Calculated properties

crystal  space group  system  method  result
W2SSe3  P3m1  Mo-on-W substitution (site 4 of 4), 1-in-12 replacement  rVV10  calculated widest band gap in the vicinity of the Fermi level 0.665 eV; calculated highest occupied to lowest unoccupied eigenvalue gap 0.665 eV
Hf2IrNi3Si4  P-4m2  vanadium-on-Hf substitution, 1-in-8 replacement  r²SCAN  substitutional energy 1.89 eV
(110) TiTaWAl surface  F-43m  film thickness 4.5 Å  PET-OMat-S (machine-learned potential)  surface energy 2.12 J/m^2
Al2SiSe  I-42d  P substituting for Si, 1 in 8  r²SCAN  substitutional energy -0.60 eV